First-principles data

Formula & Symmetry & System & Theory & Remark & Result \\
\hline
elementary step MoBr$_4$(ads) + H(ads) → MoBr$_3$(ads) + HBr(ads) on the Si-terminated (110) surface of Mo$_5$Si$_3$ & - & - & harmonic transition-state theory on RPBE//rev-vdW-DF2 & the path's real top is probably higher; only an estimate, as no saddle converged & log10 of the forward rate coefficient in s⁻¹ per surface site at 200 °C, for unit coverages of the reactants -9.4; log10 of the forward rate coefficient in s⁻¹ per surface site at 300 °C, for unit coverages of the reactants -5.1; log10 of the forward rate coefficient in s⁻¹ per surface site at 400 °C, for unit coverages of the reactants -2.0; log10 k$_b$ (s⁻¹ per site, unit coverages) at 300 °C -7.4 \\
clean Co(0001) surface & - & W atom (bonded to 5 Cl, and to 4 Co of the surface) of intact adsorbed WCl5, adsorbate coverage of 1.19 per nm² & r2SCAN on r2SCAN+rVV10 geometries & may include a change of magnetic state & Bader charge on W in the core-hole state, including the charge of the hole 1.11 e; spin magnetic moment localised on the tungsten site with the core-level vacancy present 1.18 μ_B; Bader electron gain ΔN of the adsorbate in response to core ionization (overestimates the transferred charge) 1.29 \\
B diffusion along the coincidence interface of Rh(111) with two sheets of graphene & - & coincidence lattice of 13:16 surface meshes, azimuthal rotation 13.9°, graphene strained by -1.6% and -1.6% & rev-vdW-DF2 & the same calculation in r2SCAN missed its lab check; an idealized interface & activation energy for diffusion along [$\bar{1}$01] (including any defect formation energy) 0.60 eV; activation energy for diffusion along [1$\bar{2}$1] (including any defect formation energy) 0.60 eV; activation energy difference relative to bulk diffusion, along the easiest direction -1.50 eV; lowest grain-boundary diffusion activation energy relative to bulk, including the segregation energy -1.88 eV \\
(001)-oriented BaTiO$_3$/BaSnO$_3$ perovskite superlattice & - & 1 and 1 cation planes in turn, stress-free, space group Amm2, pseudocubic axes a ≤ b, single domain at 0 K and fixed strain & r2SCAN+rVV10 with PBEsol's Born charges and ε∞ & this method missed its lab check & smallest eigenvalue of the static dielectric tensor 19.6; middle principal value of the diagonalised static permittivity tensor 25.8; ε$_{static}$ (largest eigenvalue) 25.8 \\
zinc-blende GaAs & - & Ta-on-Ga substitution (Ta$_{\mathrm{Ga}}$), net magnetization 0 μB (q = +2), 1 μB (q = +1) & HSE06 & from an extrapolated curve; such barriers missed their lab check, and real ones can be far lower & classical activation energy for electron capture at charge +2, from the CC diagram 2.33 eV \\
vapor-phase conversion of SiH$_2$Cl$_2$ and GeH$_3$ into SiH$_2$Cl and GeH$_3$Cl by an abstraction mechanism & - & - & ωB97X-D3(BJ) & - & entropy of the doublet transition state relative to the separated reactants at 298 K and 1 bar -146.2 J/(mol K); vibrational zero-point component of Δ‡H on the doublet PES referenced to the separated reactants 5.9 kJ/mol \\
amorphous oxide with a metal composition of In:Ga:Zn = 2:1:3 & - & O atom (bonded to 3 Zn; 2.85 Å from the defect) at an O vacancy holding one H (charge +1; as H on metal; the missing O was bonded to 2 In and 2 Zn; nearest metals Zn at 1.8 Å, In at 2.0 Å, In at 2.5 Å, Zn at 2.7 Å and In at 3.5 Å) & r2SCAN & not checked against measurements; a learned potential made the glass; without the cell's charged background, about 0.2 eV higher per unit of positive charge; with the core hole its sign may differ & O 1s binding energy shift in the initial-state approximation, relative to the O mean in the pristine film -0.32 eV; initial-state O 1s core-level shift (CLS) from the same atom's binding energy in the pristine structure 0.34 eV \\
amorphous InGaZnO4 of low density (5.53 g/cm³) & - & O atom (bonded to 2 In, 1 Ga and 1 Zn; 2.85 Å from the defect) at interstitial H (charge -1; as H on metal; nearest metals Ga at 1.5 Å, Ga at 2.7 Å, Ga at 2.8 Å, Ga at 3.2 Å and Zn at 3.3 Å) & r2SCAN & not checked against measurements; a learned potential made the glass; usually not the lowest form at this charge; includes a lasting rearrangement of the glass; without the cell's charged background, about 0.2 eV higher per unit of positive charge; with the core hole its sign may differ & O 1s binding energy shift in the initial-state approximation, relative to the O mean in the pristine film 0.24 eV; initial-state O 1s core-level shift (CLS) from the same atom's binding energy in the pristine structure 0.00 eV \\
4H-SiC & - & defect pair of a Ga-on-Si substitution and an O-on-C substitution (Ga$_{\mathrm{Si}}$–O$_{\mathrm{C}}$), 4H polytype, charge 0, spin 1/2, on the hexagonal site of Si and the quasi-cubic site of C, about C1 symmetry, nucleus: Si with 4 C at 1.84 to 1.89 Å, 3.15 Å from the atom with the most spin & PBEsol on HSE06 geometries & - & spin-up minus spin-down electron count in the atom's Voronoi cell 0.017 electrons \\
intermediate in the aqueous cleavage of the Ge-Ge bond of GeH-Ge at a corner of a ten-atom cage cut from germanium and capped with H, as on a (111) face (a cluster model of germanium) by water & - & 3 further explicit waters, in pure water, direct path with no adduct; at this point: with the bond broken and a new group on the center & B3LYP-D4/C-PCM & - & Ge(central)–Ge(leaving) bond length 3.420 Å; Ge–O distance to the incoming group 2.272 Å; bond angle between the newly attached and departing groups 166 deg \\
reaction Ti(N(CH3)2)3(Cp)* + H* → Ti(N(CH3)2)2(Cp)* + HN(CH3)2* on Si-terminated C54-TiSi2(111) precovered with 13.2 H per nm² & - & surface cell area 1.82 nm² & harmonic transition-state theory on rev-vdW-DF2 & this method missed its lab check on clean surfaces' barriers; the surface itself rearranges; the layer rearranges into a lower form than its reference; the layer has a lower arrangement that the search missed; the barrier may be too high, as the path starts above the reactants' lowest state; the layer rearranges into a higher form than its reference, and a lower one may exist; the search may have missed a lower arrangement of the layer; may include a further rebuilding of the surface; the barrier may be too low, as DFT didn't follow the whole path; a lower path may have been missed; DFT didn't follow the whole path; may be too fast, as any rise to the separated fragments isn't counted & log10 of the forward rate coefficient in s⁻¹ per surface site at 200 °C, for unit coverages of the reactants -21.9; log10 of the forward rate coefficient in s⁻¹ per surface site at 300 °C, for unit coverages of the reactants -16.2; log10 of the forward rate coefficient in s⁻¹ per surface site at 400 °C, for unit coverages of the reactants -12.2 \\
amorphous Ga-Zn oxide (Ga:Zn = 1:1) & - & O atom (bonded to 1 Ga and 2 Zn; 3.56 Å from the defect) at interstitial H (charge -1; as a hydroxyl; nearest metals Ga at 2.5 Å, Ga at 2.6 Å, Zn at 2.6 Å, Zn at 2.9 Å and Zn at 3.4 Å) & r2SCAN & not checked against measurements; a learned potential made the glass; metals trap two of the electrons; includes a lasting rearrangement of the glass; without the cell's charged background, about 0.2 eV higher per unit of positive charge; with the core hole its sign may differ & O 1s binding energy shift in the initial-state approximation, relative to the O mean in the pristine film -0.08 eV; initial-state O 1s core-level shift (CLS) from the same atom's binding energy in the pristine structure -0.01 eV \\
a parallel bilayer of MgBr2 on GaSe with its upper layer shifted 7/12 of the cell's long diagonal from AbbA AbC stacking & - & sites lettered from the bottom, anions in capitals, strained to a common lattice, AbbA BcA is at 1/3 & r2SCAN+rVV10 & not checked against measurements & ΔE relative to the AbbA BcA configuration 7.64 meV per unit cell; interlayer spacing d (between the facing atomic planes) 3.392 Å; ΔV (top vacuum − bottom vacuum) 98.5 mV \\
α-cristobalite SiO$_2$(101) slab with 4.9 single Si–OH groups per square nanometer of surface & - & reaction O-H* + SnI4 → O-SnI3* + HI (first ligand exchange), 1.63 nm² supercell & transition-state theory on RPBE//r2SCAN+rVV10 & r2SCAN+rVV10 missed its lab check on barriers & log10(r/s⁻¹) per free site from the gas at 1 Torr and 100 °C -24.6; log10(r/s⁻¹) per free site from the gas at 1 Torr and 200 °C -19.7; log10(r/s⁻¹) per free site from the gas at 1 Torr and 300 °C -16.5; log10(r/s⁻¹) per free site from the gas at 1 Torr and 400 °C -14.2 \\
CuAl$_2$ & #140 & freestanding 0.75-nm-thick (101)-oriented thin film, 12-atomic-layer slab, Al-terminated on both sides, unrelaxed spacing of 0.34 Å to the subsurface Cu layer, ordered F adlayer (4.3 atoms/nm²) on the top surface, T = 300 K, transport along [1$\bar{1}$$\bar{1}$], projected onto atomic spheres & r2SCAN & - & G$_{ads}$/G$_{total}$ (ballistic, adsorbed F) 1.9 %; proportion of the total ballistic conductance G$_{bal}$ in atomic plane 1 from the top (a plane of aluminum) 4.2 %; proportion of the total ballistic conductance G$_{bal}$ in atomic plane 2 from the top (a plane of copper) 13.2 %; proportion of the total ballistic conductance G$_{bal}$ in atomic plane 3 from the top (a plane of aluminum) 5.0 %; proportion of the total ballistic conductance G$_{bal}$ in atomic plane 4 from the top (a plane of aluminum) 5.2 %; proportion of the total ballistic conductance G$_{bal}$ in atomic plane 5 from the top (a plane of copper) 12.4 % \\
amorphous Si$_2$N$_2$O surface bearing 1.7 NH$_2$ groups, 3.4 OH groups and 3.4 NH groups per square nanometer & - & etch step (*N)(*O)2Si(NH2) + HF(g) + HF(g) → (*N)(*O)SiF(NH2) + *OH + HF(g) (HF breaking the Si-O back bond, with a second HF as the proton's relay), Si center, neighbors before reaction O (1.63 Å), O (1.64 Å), N (1.71 Å) and N (1.72 Å), scission of the 1.63 Å bond, 1.18 nm² cell & r2SCAN+rVV10 & not checked against measurements; a better way to the gas may need less; its edge-sharing tetrahedra may be unusually reactive; one patch of a glass that a learned potential made; one site of one small amorphous model; the surface is metastable, as it has a lower form & desorption energy of the gas-phase product 0.74 eV \\
β-Si$_3$N$_4$ & - & Na interstitial defect (Na$_{\mathrm{i}}$), defect charge +1, conc. 1E20 cm-3, w/o free-carrier scattering, directional avg. & r2SCAN + T-matrix and Boltzmann transport & this method missed its lab check on dopants that give free carriers; the defect's scattering is probably a little low; this method makes the pure crystal's conductivity far too high; rough, as an atom is too loosely held to be harmonic & phonon thermal conductivity at 200 K 232 W/(m·K); phonon thermal conductivity at 400 K 108 W/(m·K); phonon thermal conductivity at 600 K 69.4 W/(m·K) \\
HCOOH adsorbed on Ru(10-15) precovered with 1.2 dmpd per nm² & - & 1.69 nm² cell, dmpd: 2,4-dimethylpentadienyl & r2SCAN+rVV10//rev-vdW-DF2 & the same calculation in rev-vdW-DF2 missed its lab check on clean surfaces & adsorption energy, with more negative values meaning stronger binding -1.45 eV \\
SiHCl$_3$* on Ni/Si-terminated NiSi(111) precovered with 6.9 Cl*/nm² & - & surface cell area 1.16 nm² & RPBE//rev-vdW-DF2 & the same calculation in rev-vdW-DF2 missed its lab check on clean surfaces & adsorption energy, with more negative values meaning stronger binding 0.22 eV; ΔΔE_ads vs. clean surface (positive = weaker binding) 0.01 eV \\
Ta4N5 & I4/m & La migration by the interstitial mechanism & RPBE on r2SCAN geometries & not checked against measurements; a lower path may be missing & activation energy for migration in the [001] direction 4.98 eV; upper bound on the migration barrier for three-dimensional diffusion 5.02 eV; transition-state solution energy of La, highest saddle, vs. elemental bulk La 7.61 eV \\
otherwise H-passivated Ge(001)-2×1 surface & - & reaction Cl* + H* → HCl(g) (recombinative desorption) at neighbouring atoms of two dimers in one row (Ge-Cl and Si-H), 2.56 nm² surface cell & HSE06-D3(BJ)//r2SCAN+rVV10 with a ωB97M-V cluster correction & r2SCAN+rVV10 missed its lab check on barriers; no saddle was found & forward activation energy 2.79 eV \\
a-Ga$_2$O$_3$ & - & Ga atom (with a share of the trapped electrons; neighbours O at 1.83, 1.89 and 1.95 Å; nearest metal Ga at 2.52 Å; 1.42 Å from the defect) at an O vacancy (charge 0; the missing O was bonded to 3 Ga; nearest metals Ga at 1.4 Å, Ga at 1.8 Å, Ga at 2.2 Å, Ga at 2.8 Å and Ga at 3.0 Å) & r2SCAN & a learned potential made the glass & increase in s-electron count within the atomic sphere relative to the same atom without the defect 0.10 \\
wurtzite AlN & #186 & defect pair of an O-on-N substitution and a H interstitial defect (O$_{\mathrm{N}}$–H$_{\mathrm{i}}$), spin magnetic moments of 0 and 1 μB in charge states +2 and +1, respectively, metastable in charge state +2 & HISS & one charge is never the lowest (negative U); the pair isn't bound at some charges & configuration coordinate displacement ΔQ for the +2/+1 transition 1.93 amu^½ Å; largest atomic displacement between the +2 and +1 charge states 1.01 Å \\
clean Ge(100)-p(2×2) surface with asymmetric dimers & - & Co atom (bonded to 5 C and Co) of intact adsorbed dicobalt hexacarbonyl tert-butylacetylene, adsorbate coverage of 0.78 per nm² & r2SCAN on r2SCAN+rVV10 geometries & partly dissociated, with a bond stretched by over 18% & Bader effective charge of cobalt in the ground state 0.60 e; Bader charge on Co in the core-hole state, including the charge of the hole 0.45 e; Bader electron gain ΔN of the adsorbate in response to core ionization (overestimates the transferred charge) 0.39 \\
α-Al$_2$O$_3$ & - & Ag-on-Al substitution (Ag$_{\mathrm{Al}}$), charge 0, spin 1, about C3 symmetry, nucleus: O with 4 Al at 1.84 to 2.00 Å, 4.2 Å from the atom with the most spin, mean of 3 alike & PBEsol on HSE06 geometries & - & ¹⁷O A$_{iso}$ -2.86 MHz; anisotropic ¹⁷O hyperfine coupling constant b (A∥ = a + 2b) -1.40 MHz; quadrupolar coupling constant χ of oxygen-17 2.04 MHz; spin-up minus spin-down electron count in the atom's Voronoi cell 0.016 electrons \\
monoclinic ZrO$_2$ & - & defect pair of a Sr-on-Zr substitution and a Ta-on-Zr substitution (Sr$_{\mathrm{Zr}}$–Ta$_{\mathrm{Zr}}$), q = 0, S = 1/2, approximately C1 symmetry & DD-PBE0 on HSE06 geometries & this charge is never the stable one & total oxygen spin population 1.01 electrons; total strontium spin population 0.02 electrons; total tantalum spin population 0.00 electrons; total zirconium spin population -0.03 electrons \\
monoclinic HfO$_2$($\bar{1}$11) with hydroxyl coverages of 2.3 OH/nm² (terminal) and 2.3 OH/nm² (bridging) & - & reaction O-H* + Sb(OEt)3 → O-Sb(OEt)2* + EtOH (first ligand exchange), 1.31 nm² surface cell & r2SCAN+rVV10 & this method missed its lab check on barriers; other bonds change too; the path ends above the lowest product, and the step's own rise may be far lower; the saddle may be that of another motion & maximum uphill energy along the full pathway through desorption, from any state to any later one 1.36 eV \\
Pca2₁ Hf$_{0.5}$Zr$_{0.5}$O$_2$ with 6.25% Ca on cation sites, compensated by vacancies on 3.12% of O sites & - & (001) layer under equibiaxial strain of -2%, one Hf$_{15}$Zr$_{15}$Ca$_2$O$_{62}$ special quasi-random cell, domain-wall-free switching with interchange of spacer and polar sublayers & r2SCAN & not checked against measurements & polarization switching barrier 64.0 meV per formula unit; energy of the polarization-reversed state with respect to the starting state, for a fixed dopant arrangement 55.0 meV per formula unit; P$_s$ = ΔP/2 along the c axis 50.0 μC cm⁻² \\
the aqueous equilibrium [Fe(C6H4O2)(H2O)4] + C6H4O2²⁻ ⇌ [Fe(C6H4O2)2]²⁻ + 4 H2O & - & ligand, in any protonation state: catecholate & LC-ωPBE-D3(BJ)/SMD//B3LYP-D4 with no outer waters & the same calculation in ωB97M-V/SMD missed its lab check; the method's mean absolute error on like measurements is 10.4 log units & log₁₀ K$_{bind}$ (25 °C) 21.7 \\
adsorbed AlCl3 on the aluminum-terminated (100) surface of RuAl already bearing 1.9 PF3 per square nanometer & - & surface cell area 1.07 nm² & RPBE//rev-vdW-DF2 & the same calculation in rev-vdW-DF2 missed its lab check on clean surfaces & adsorption energy, with more negative values meaning stronger binding -1.40 eV; ΔΔE_ads vs. clean surface (positive = weaker binding) 0.28 eV \\
amorphous In-Ga-O with In:Ga = 1:5 & - & O atom (of a hydroxyl; neighbours Ga at 1.88 Å (which has 5 O), Ga at 1.95 Å (4 O); H at 0.993 Å; 0.99 Å from the defect) at an O vacancy with two H 4.0 and 5.8 Å away (charge +2; as one H on metal and a hydroxyl; the missing O was bonded to 3 Ga; the metals nearest to the vacant site are Ga at 2.1 Å, Ga at 2.2 Å, Ga at 2.6 Å, Ga at 2.8 Å and Ga at 3.0 Å) & LAK on r2SCAN geometries & such values missed their lab check; a learned potential made the glass; includes a lasting rearrangement of the glass; the sign means little, as η is near 1 & nuclear quadrupole coupling constant C_Q of ¹⁷O -4.88 MHz; asymmetry parameter η of the electric field gradient tensor 0.99 \\
clean Ta(110) surface & - & C atom (in C2H5; bonded to 3 H and C, and to Ta of the surface) of reacted ZnEt2 (split into C2H5Zn (on Ta) and C2H5 (on Ta)), adsorbate coverage of 0.81 per nm² & r2SCAN ΔSCF on r2SCAN+rVV10 geometries & its lab check passed, but had no case like this; other products may be lower & E$_B$(C 1s) (E$_F$ = 0, calibrated to one experimental line) 284.97 eV \\